high quartz (SiO2)
functional: r²SCAN
average ion-clamped dielectric constant: 2.27
measured: SiO2 (amorphous): electronic permittivity 2.25

Te2Se [R3m]
functional: r2SCAN+rVV10
mean onsite force constant of the tellurium atoms: 83 N/m
mean onsite force constant of the selenium atoms: 54 N/m

InMg2BiO6 [R3], mobile electrons
functional: HSE06 with spin–orbit coupling
thermopower S with 1e+18 carriers/cm³ at 900 K: -506 uV/K
thermopower S with 1e+19 carriers/cm³ at 900 K: -310 uV/K
thermopower S with 1e+20 carriers/cm³ at 900 K: -136 uV/K

W5Ge3 [I4/mcm]
functional: r²SCAN
enthalpy of formation: 0.2 eV atom⁻¹

ordered Ga0.5Al0.5Sb0.5As0.5 [R3m], at a temperature of 600 K
functional: r2SCAN+rVV10
upper cut-off frequency enclosing 50% of the integrated spectral thermal conductivity κ(ω): 50 1/cm
upper cut-off frequency enclosing 90% of the integrated spectral thermal conductivity κ(ω): 98 1/cm

ZnLu2O4 [C2/m], at a temperature of 300 K
functional: r²SCAN
frequency at 50% cumulative lattice thermal conductivity for 100 nm grains: 62 1/cm
frequency at 90% cumulative lattice thermal conductivity for 100 nm grains: 300 1/cm

BiCa2SrN [P4/mmm]
functional: r2SCAN+rVV10
remark: without LO-TO splitting
maximum zone-center phonon frequency (no LO-TO splitting): 319 1/cm

LiMgAuSn [F-43m], electrons
functional: r2SCAN with spin–orbit coupling
remark: The undoped crystal's own electrons and holes change the coefficient by 10 μV/K or more up to 10²¹ per cm³ at 300 K, up to 10²¹ at 600 K and up to 10²¹ at 900 K, and the second set's often at heavier doping and lower temperature too. Those values hang on the overlap, and on giving electrons and holes the same relaxation time. r2SCAN can close a real gap. HSE06 gives these bands no gap
max. power factor/τ (T = 300 K): 0.059 ×10¹⁰ W/(m K² s)
max. power factor/τ (T = 600 K): 0.94 ×10¹⁰ W/(m K² s)
max. power factor/τ (T = 900 K): 4.2 ×10¹⁰ W/(m K² s)

Sm2ZnS2O14Te2 [P-1]
functional: r²SCAN
root mean square displacement (RMSD) of O along the crystallographic a axis at 298 K: 0.119 Å
rms displacement of O along the b axis at 298 K: 0.114 Å
r.m.s. amplitude of thermal vibration of O along the c-axis at T = 298 K: 0.109 Å

GdCuS2 [P21/c]
functional: r2SCAN and HSE06
strongest IR peak position: 190 1/cm
integrated molar absorption coefficient of the strongest IR band: 406 km/mol
total integrated IR intensity: 1495 km/mol
highest polar longitudinal optical phonon frequency: 326 1/cm

PaLaBa2O6 [P21/c]
functional: r²SCAN
maximum phonon frequency: 698 1/cm
DOS-weighted average phonon frequency ω_av: 235 1/cm
θ_D (from mean phonon frequency): 450 K
maximum phonon gap: 137 1/cm
vibrational zero-point energy: 43.7 meV per atom
specific isochoric heat capacity c_v at T = 298 K: 0.295 J g⁻¹ K⁻¹

stibioclaudetite (SbAsO3)
functional: r2SCAN+rVV10
average frequency weighted by the Sb partial VDOS: 155 1/cm
average frequency weighted by the As partial VDOS: 241 1/cm
average frequency weighted by the O partial VDOS: 425 1/cm

Ba3NF3 [P21/m], mobile electrons
functional: HSE06 with spin–orbit coupling
thermopower S with 1e+18 carriers/cm³ at 900 K: -630 uV/K
thermopower S with 1e+19 carriers/cm³ at 900 K: -432 uV/K
thermopower S with 1e+20 carriers/cm³ at 900 K: -237 uV/K
thermopower S with 1e+21 carriers/cm³ at 900 K: -89 uV/K

Rb2Zn(H2P2O7)2·2H2O [P-1]
functional: HSE
high-frequency relative permittivity: 2.27
refractive index (RI): 1.51
optical birefringence: 0.033
R (below E_g): 0.041
α_e: 26.3 Å³ per formula unit

HP-clinoenstatite MgSiO3, Si 2p core-level photoemission, reference: silicon, in space group 227
functional: r²SCAN
core-level binding energy referenced to the VBM: 100.05 eV
binding energy shift ΔE_B: 1.26 eV
initial-state contribution to the binding energy shift: -1.16 eV
final-state contribution to the CLS: 2.42 eV

SrAlO(BO3) [Pccn], holes
functional: r2SCAN with spin–orbit coupling
remark: The holes are so heavy that they may hop rather than move in bands, which the calculation assumes
thermopower S with 1e+18 carriers/cm³ at 300 K: 752 uV/K
thermopower S with 1e+19 carriers/cm³ at 300 K: 554 uV/K
thermopower S with 1e+20 carriers/cm³ at 300 K: 356 uV/K
thermopower S with 1e+21 carriers/cm³ at 300 K: 164 uV/K

TiGe2O6 [C2/c]
functional: r²SCAN
mean onsite force constant of the titanium atoms: 393 N/m
mean onsite force constant of the germanium atoms: 584 N/m
mean onsite force constant of the oxygen atoms: 288 N/m

orthorhombic SiSe2, Se 3d core-level photoemission, reference: 2H-NbSe2, in space group 194
functional: r²SCAN
core-level binding energy referenced to the VBM: 53.85 eV
binding energy shift ΔE_B: 0.75 eV
initial-state contribution to the binding energy shift: -0.33 eV
final-state contribution to the CLS: 1.09 eV

β1-AlCu3
functional: r²SCAN
unscreened plasma energy ħω_pl: 9.3 eV
Fermi velocity v_F (rms): 1.24 ×10⁶ m/s
logarithmic moment ω_ln of the Eliashberg function: 12 meV
Allen–Dynes root-mean-square phonon frequency ω_2: 20 meV
Eliashberg function moment 2∫ω α²F(ω) dω: 110 meV²
phonon energy ħω where cumulative λ(ω) reaches λ/2: 12 meV

AuLaSb2 [P4/nmm]
functional: r²SCAN
a-axis resistivity at 300 K: 25 uOhm cm
c-axis resistivity at 300 K: 250 uOhm cm

Cu2GeTe3 [Imm2]
functional: PBEsol with spin–orbit coupling
unscreened plasma energy ħω_pl: 1.5 eV
Fermi velocity v_F (rms): 0.39 ×10⁶ m/s
sum of the spin-up and spin-down DOS at the Fermi energy: 0.15 per eV per atom
electron-phonon coupling parameter λ_ep: 0.15
λ_tr: 0.15
phonon energy at which the cumulative transport electron-phonon coupling reaches half its total: 7.2 meV

ZrTeSe4 [P2/m]
functional: r2SCAN+rVV10
root mean square displacement (RMSD) of Se along the crystallographic a axis at 298 K: 0.109 Å
rms displacement of Se along the b axis at 298 K: 0.095 Å
r.m.s. amplitude of thermal vibration of Se along the c-axis at T = 298 K: 0.110 Å

Ge2Sb2Te5 [Cm]
functional: HSE06 with spin–orbit coupling
intrinsic electrical conductivity divided by the relaxation time at 300 K: 11 ×10¹⁸ per Ω m s
intrinsic electrical conductivity divided by the relaxation time at 600 K: 18 ×10¹⁸ per Ω m s
intrinsic electrical conductivity divided by the relaxation time at 900 K: 27 ×10¹⁸ per Ω m s

SrLiSb [Pnma]
functional: r2SCAN+rVV10 and r2SCAN
Fröhlich α (electrons): 1.04
polaron binding energy E_pol (electron): 23 meV
electron-polaron mass m_pol: 0.55 m_0
hole Fröhlich coupling constant: 0.825
hole polaron binding energy: 18 meV
hole polaron effective mass: 0.34 m_0

Ag6TeO6 [R-3], at a temperature of 300 K
functional: r²SCAN
median mean free path of heat-carrying phonons: 1.6 nm
v_median of heat-carrying phonons: 1.7 km/s
median phonon lifetime (heat-carrying modes): 0.99 ps

Ag2In2GeS6 [Cc]
functional: r²SCAN
average frequency weighted by the Ag partial VDOS: 61 1/cm
average frequency weighted by the In partial VDOS: 119 1/cm
average frequency weighted by the Ge partial VDOS: 217 1/cm
average frequency weighted by the S partial VDOS: 244 1/cm

Al5C3N [P63/mmc]
functional: r²SCAN
temperature coefficient of the conduction band edge at 300 K (fixed lattice): -0.21 meV/K
CBM ZPR (fixed lattice): -122 meV
conduction band edge shift at 300 K (fixed lattice): -153 meV

FeOF [Pnma], at a temperature of 300 K
functional: r2SCAN+U
frequency at 50% cumulative lattice thermal conductivity for 100 nm grains: 102 1/cm
frequency at 90% cumulative lattice thermal conductivity for 100 nm grains: 315 1/cm

Ga2MnSe2S2 [P1]
functional: r²SCAN
mean onsite force constant of the manganese atoms: 105 N/m
mean onsite force constant of the gallium atoms: 167 N/m
mean onsite force constant of the selenium atoms: 133 N/m
mean onsite force constant of the sulfur atoms: 140 N/m

Pd5Ba [P6/mmm]
functional: r²SCAN
directionally averaged linear thermal expansion coefficient α_L at 100 K: 9.8 ×10⁻⁶ K⁻¹
directionally averaged linear thermal expansion coefficient α_L at 200 K: 12.1 ×10⁻⁶ K⁻¹
directionally averaged linear thermal expansion coefficient α_L at 300 K: 12.6 ×10⁻⁶ K⁻¹
directionally averaged linear thermal expansion coefficient α_L at 400 K: 12.8 ×10⁻⁶ K⁻¹
directionally averaged linear thermal expansion coefficient α_L at 500 K: 13.0 ×10⁻⁶ K⁻¹
directionally averaged linear thermal expansion coefficient α_L at 700 K: 13.1 ×10⁻⁶ K⁻¹

TaDy3O7 [C2221]
functional: r²SCAN
remark: without LO-TO splitting
maximum zone-center phonon frequency (no LO-TO splitting): 892 1/cm

ErO2H2Cl [P21/m]
functional: r2SCAN and r2SCAN+rVV10
high-frequency relative permittivity: 3.32
ε_ion: 6.03
refractive index (RI): 1.82
optical birefringence: 0.067
R (below E_g): 0.085
α_e: 7.09 Å³ per formula unit